Computed values

Task: estimate the HSE result for orthorhombic Ca3Bi4 [Cmcm].
Answer: computed band gap with spin-orbit coupling 0.00 eV